B3LYP-D4/C-PCM with no outer waters gives aqueous [MgCl(OH)(H2O)4] (octahedral, singlet) a Mg–Cl bond length of 2.516 Å, a Mg–O distance to the hydroxido ligand of 1.962 Å, a minimum Mg–O(H2O) bond distance of 2.136 Å and a d_max(Mg–OH2) of 2.146 Å.
B3LYP-D4/C-PCM with no outer waters predicts that aqueous [MgCl(H2O)5]⁺ (octahedral, singlet) has a Mg–Cl bond length of 2.430 Å, a minimum Mg–O(H2O) bond distance of 2.101 Å and a d_max(Mg–OH2) of 2.115 Å.